First-principles data

At the r2SCAN+rVV10 level, BaSr2Zn2Si2 (space group R-3m) shows a Ba 5p orbital occupancy per atom of 6.0, a barium 5p band centre (filled states only, Fermi level at zero) of -13.72 eV, a Zn 3d orbital occupancy per atom of 10, a zinc 3d band centre (filled states only, Fermi level at zero) of -7.51 eV, a Si 3p orbital occupancy per atom of 4.2 and a silicon 3p band centre (filled states only, Fermi level at zero) of -2.06 eV. At the DFT (r2SCAN) level, AlNb3As6O24 (space group R3) shows an Al 3p orbital occupancy per atom of 0.7, a band center ε_3p − E_VBM of occupied Al states of -4.47 eV, a Nb 4d orbital occupancy per atom of 2.5, a band center ε_4d − E_VBM of occupied Nb states of -4.05 eV, an As 4s orbital occupancy per atom of 0.5 and a band center ε_4s − E_VBM of occupied As states of -8.74 eV. At the DFT (r2SCAN) level, La2Zn5Sn (space group Cmcm) shows a Sn 5s orbital occupancy per atom of 1.4, a tin 5s band centre (filled states only, Fermi level at zero) of -7.42 eV, a Sn 5p orbital occupancy per atom of 3.4 and a tin 5p band centre (filled states only, Fermi level at zero) of -2.05 eV. At the DFT (r2SCAN) level, Y3PdPt (space group P-1) shows an Y 4d orbital occupancy per atom of 1.9, an yttrium 4d band centre (filled states only, Fermi level at zero) of -2.06 eV, a Pd 4d orbital occupancy per atom of 9.3, a palladium 4d band centre (filled states only, Fermi level at zero) of -3.51 eV, a Pt 5d orbital occupancy per atom of 9.0 and a platinum 5d band centre (filled states only, Fermi level at zero) of -3.75 eV. According to DFT (r2SCAN), Pd2Mg5Sc4 (space group P2/m) has a Sc 3d orbital occupancy per atom of 2.0, a scandium 3d band centre (filled states only, Fermi level at zero) of -1.50 eV, a Pd 4d orbital occupancy per atom of 9.3 and a palladium 4d band centre (filled states only, Fermi level at zero) of -3.88 eV. According to DFT (r2SCAN), CsNa2Y2BO11P2 (space group Cmcm) has a P 3p orbital occupancy per atom of 1.0, a band center ε_3p − E_VBM of occupied P states of -4.60 eV, an O 2p orbital occupancy per atom of 5.0 and a band center ε_2p − E_VBM of occupied O states of -2.22 eV. According to r2SCAN+rVV10, Tl3YSb2Te6 (space group C2/m) has a Sb 5p orbital occupancy per atom of 2.6, a Te 5s orbital occupancy per atom of 1.8, a band center ε_5s − E_VBM of occupied Te states of -10.99 eV, a Te 5p orbital occupancy per atom of 4.4 and a band center ε_5p − E_VBM of occupied Te states of -2.38 eV. At the DFT (r2SCAN) level, GaNi4Sc (space group Cmmm) shows a Ga 4p orbital occupancy per atom of 2.7 and a gallium 4p band centre (filled states only, Fermi level at zero) of -3.88 eV. According to DFT (r2SCAN), GaPd7Ge2 (space group I4/mmm) has a Pd 4d orbital occupancy per atom of 9.3, a palladium 4d band centre (filled states only, Fermi level at zero) of -3.28 eV, a Ga 4s orbital occupancy per atom of 1.2, a gallium 4s band centre (filled states only, Fermi level at zero) of -6.73 eV, a Ga 4p orbital occupancy per atom of 2.0 and a gallium 4p band centre (filled states only, Fermi level at zero) of -3.85 eV. At the DFT (r2SCAN) level, Pt3Rh3Sc2 (space group Pmmm) shows a Sc 3d orbital occupancy per atom of 1.8, a scandium 3d band centre (filled states only, Fermi level at zero) of -2.78 eV, a Rh 4d orbital occupancy per atom of 8.3, a rhodium 4d band centre (filled states only, Fermi level at zero) of -2.44 eV, a Pt 5d orbital occupancy per atom of 8.9 and a platinum 5d band centre (filled states only, Fermi level at zero) of -3.60 eV. According to DFT (r2SCAN), Rh3La4Ge (space group Pmm2) has a Ge 4s orbital occupancy per atom of 1.3, a germanium 4s band centre (filled states only, Fermi level at zero) of -8.35 eV, a Ge 4p orbital occupancy per atom of 2.9 and a germanium 4p band centre (filled states only, Fermi level at zero) of -2.17 eV. According to DFT (r2SCAN), CaCu4Si2 (space group I4/mcm) has a Cu 3d orbital occupancy per atom of 9.7, a copper 3d band centre (filled states only, Fermi level at zero) of -3.68 eV, a Si 3p orbital occupancy per atom of 3.7 and a silicon 3p band centre (filled states only, Fermi level at zero) of -3.62 eV. According to DFT (r2SCAN), TaTiLaO6 (space group Pna21) has a Ta 5d orbital occupancy per atom of 2.3, a band center ε_5d − E_VBM of occupied Ta states of -3.40 eV, an O 2p orbital occupancy per atom of 4.8 and a band center ε_2p − E_VBM of occupied O states of -1.99 eV. According to r2SCAN+rVV10, Cs3Sc3NpS8 (space group R-3m) has a S 3p orbital occupancy per atom of 4.8 and a band center ε_3p − E_VBM of occupied S states of -2.25 eV. At the r2SCAN+rVV10 level, C16H14O5 (space group P-1) shows a C 2p orbital occupancy per atom of 2.7, a band center ε_2p − E_VBM of occupied C states of -5.55 eV, a H 1s orbital occupancy per atom of 0.7, a band center ε_1s − E_VBM of occupied H states of -6.15 eV, an O 2p orbital occupancy per atom of 4.4 and a band center ε_2p − E_VBM of occupied O states of -4.83 eV. According to r2SCAN+rVV10, SnPu2Cl8 (space group C2/m) has a Pu 6d orbital occupancy per atom of 1.8, a Pu 5f orbital occupancy per atom of 5.2, a band center ε_5f − E_VBM of occupied Pu states of -0.77 eV, a Sn 5s orbital occupancy per atom of 2.0, a band center ε_5s − E_VBM of occupied Sn states of -5.33 eV and a Sn 5p orbital occupancy per atom of 1.3. At the DFT (r2SCAN) level, RhAsP (space group P21/c) shows a P 3p orbital occupancy per atom of 3.4 and a band center ε_3p − E_VBM of occupied P states of -3.97 eV. According to DFT (r2SCAN), Ag2Sc (space group Cmcm) has a Sc 3d orbital occupancy per atom of 1.9, a scandium 3d band centre (filled states only, Fermi level at zero) of -1.94 eV, an Ag 4d orbital occupancy per atom of 9.8 and a silver 4d band centre (filled states only, Fermi level at zero) of -5.26 eV. According to DFT (r2SCAN), IrHg2Na2O6 (space group C2/m) has a Hg 5d orbital occupancy per atom of 9.7, a band center ε_5d − E_VBM of occupied Hg states of -6.28 eV, an Ir 5d orbital occupancy per atom of 6.1, a band center ε_5d − E_VBM of occupied Ir states of -4.48 eV, an O 2p orbital occupancy per atom of 5.0 and a band center ε_2p − E_VBM of occupied O states of -2.76 eV. According to DFT (r2SCAN), SrGeB2O6 (space group R-3) has an O 2p orbital occupancy per atom of 5.0 and a band center ε_2p − E_VBM of occupied O states of -2.50 eV. At the r2SCAN+rVV10 level, CuK3Te2 (space group R-3c) shows a K 3p orbital occupancy per atom of 6.0, a band center ε_3p − E_VBM of occupied K states of -13.77 eV, a Cu 3d orbital occupancy per atom of 9.8, a band center ε_3d − E_VBM of occupied Cu states of -1.28 eV, a Te 5s orbital occupancy per atom of 1.8 and a band center ε_5s − E_VBM of occupied Te states of -9.70 eV. At the DFT (r2SCAN) level, Ga3Ni2La3 (space group C2/m) shows a Ga 4s orbital occupancy per atom of 1.2, a gallium 4s band centre (filled states only, Fermi level at zero) of -6.30 eV, a Ga 4p orbital occupancy per atom of 2.1 and a gallium 4p band centre (filled states only, Fermi level at zero) of -1.93 eV. According to DFT (r2SCAN), NbFe4Ag (space group F-43m) has a Nb 4d orbital occupancy per atom of 4.4, a niobium 4d band centre (filled states only, Fermi level at zero) of -2.45 eV, a Fe 3d orbital occupancy per atom of 6.8, an iron 3d band centre (filled states only, Fermi level at zero) of -2.54 eV, an Ag 4d orbital occupancy per atom of 9.7 and a silver 4d band centre (filled states only, Fermi level at zero) of -5.36 eV. According to DFT (r2SCAN), Sc12Ni6Ge (space group Im-3) has a Ge 4p orbital occupancy per atom of 3.6 and a germanium 4p band centre (filled states only, Fermi level at zero) of -2.43 eV. According to DFT (r2SCAN), Na4Ga3Ge3O12BH4 sodalite has a Ge 4p orbital occupancy per atom of 1.0, a band center ε_4p − E_VBM of occupied Ge states of -3.22 eV, a H 1s orbital occupancy per atom of 1.0, a band center ε_1s − E_VBM of occupied H states of -2.26 eV, a B 2p orbital occupancy per atom of 3.0 and a band center ε_2p − E_VBM of occupied B states of -1.08 eV. At the DFT (r2SCAN) level, Y2P4O13 (space group C2221) shows an Y 4d orbital occupancy per atom of 1.1, a band center ε_4d − E_VBM of occupied Y states of -3.28 eV, a P 3p orbital occupancy per atom of 1.1, a band center ε_3p − E_VBM of occupied P states of -5.35 eV, an O 2p orbital occupancy per atom of 5.0 and a band center ε_2p − E_VBM of occupied O states of -2.70 eV. According to DFT (r2SCAN), ordered HfAs0.75P0.25 (space group P-3m1) has a Hf 5d orbital occupancy per atom of 3.1, a hafnium 5d band centre (filled states only, Fermi level at zero) of -3.56 eV, an As 4s orbital occupancy per atom of 1.5, an arsenic 4s band centre (filled states only, Fermi level at zero) of -12.01 eV, an As 4p orbital occupancy per atom of 3.8 and an arsenic 4p band centre (filled states only, Fermi level at zero) of -4.05 eV. According to DFT (r2SCAN), HfTl3F7 (space group R3m) has a Tl 6s orbital occupancy per atom of 1.8, a band center ε_6s − E_VBM of occupied Tl states of -1.81 eV, a Tl 6p orbital occupancy per atom of 0.5, a band center ε_6p − E_VBM of occupied Tl states of -2.90 eV, a Hf 5d orbital occupancy per atom of 1.4 and a band center ε_5d − E_VBM of occupied Hf states of -3.92 eV. According to DFT (r2SCAN), Pt2As (space group C2/m) has a Pt 5d orbital occupancy per atom of 8.9, a platinum 5d band centre (filled states only, Fermi level at zero) of -3.56 eV, an As 4s orbital occupancy per atom of 1.7, an arsenic 4s band centre (filled states only, Fermi level at zero) of -11.96 eV, an As 4p orbital occupancy per atom of 3.3 and an arsenic 4p band centre (filled states only, Fermi level at zero) of -5.05 eV. According to DFT (r2SCAN), Sc6Fe2Bi (space group Immm) has a Bi 6p orbital occupancy per atom of 4.0 and a bismuth 6p band centre (filled states only, Fermi level at zero) of -3.49 eV. According to r2SCAN+U, Pu3NaK4O12 (space group C2/m) has an O 2p orbital occupancy per atom of 4.6 and a band center ε_2p − E_VBM of occupied O states of -2.73 eV. According to DFT (r2SCAN), Ruddlesden–Popper Sn2Ba3O7 has a Ba 5p orbital occupancy per atom of 5.9, a band center ε_5p − E_VBM of occupied Ba states of -10.40 eV, a Sn 5s orbital occupancy per atom of 0.6, a band center ε_5s − E_VBM of occupied Sn states of -6.35 eV, a Sn 5p orbital occupancy per atom of 0.9 and a band center ε_5p − E_VBM of occupied Sn states of -3.61 eV.